Simulation summary

Pt5Rh3 (I4/mmm), neutral O interstitial, 32-atom cell / PBE / density of states within about 0.4 eV of the Fermi level 1.444 states/eV per atom
MnP-type CoAs(010), thickness t = 7.0 Å / PBE / density of states within about 0.4 eV of the Fermi level 0.877 states/eV per atom / spin polarisation near the Fermi level -12.09 % / largest spin moment on one atom 0.295 μB